First-principles data

compound, symmetry, case, functional, remark, surface energy [J/m2], experiment
zinc telluride, "Pmmn, #59", "(0 1 0)-oriented surface, film 6.6 angstroms in thickness", r2SCAN, -, 0.2, "ZnTe (F-43m): surface energy 0.56 J/m² ((110) face, fracture energy, fracture experiments)"
ordered Hf0.75Zr0.25C, "P4/mmm, #123", "(1 1 0)-oriented surface, film 4.6 angstroms in thickness", HISS, doubtful: it includes the strain energy of another functional's geometry, 1.9, -
Nb4GaGe, "P4/mcc, #124", "(1 0 1)-oriented surface, film 10.0 angstroms in thickness", r2SCAN, -, 2.2, -
SrLaNiO4, "I4mm, #107", "(1 0 0)-oriented surface, film 5.7 angstroms in thickness", MACE-MPA-0 (machine-learned potential), -, 1.2, -
Sn4BiTe5, "I4/m, #87", "(1 1 0)-oriented surface, film 14.1 angstroms in thickness", BEEF-vdW, doubtful: it includes the strain energy of another functional's geometry, 0.3, -
Ni2Al5, "C2/c, #15", "(0 0 1)-oriented surface, film 16.5 angstroms in thickness", LDA, doubtful: it includes the strain energy of another functional's geometry, 1.9, -
Au5Cu4, "I4/mmm, #139", "(0 0 1)-oriented surface, film 7.3 angstroms in thickness", SevenNet-0 (machine-learned potential), -, 1.1, -
Rh5Ge3, "Pbam, #55", "(1 0 0)-oriented surface, film 5.4 angstroms in thickness", r2SCAN, -, 1.7, -
Hf3Rh2CuGaAl2, "Amm2, #38", "(0 1 0)-oriented surface, film 18.5 angstroms in thickness", PBEsol, -, 2.4, -
Ti3Co2Ga3, "P-62m, #189", "(10-10)-oriented surface, film 11.4 angstroms in thickness", PBEsol, -, 2.5, -
CuGaAl, P4/nmm, "(100) surface, 10.2 Å film", optB88-vdW, doubtful: it includes the strain energy of another functional's geometry, 1.1, -
PtPd8, "I4/mmm, #139", "(0 0 1)-oriented surface, film 5.8 angstroms in thickness", BEEF-vdW, doubtful: it includes the strain energy of another functional's geometry, 1.5, -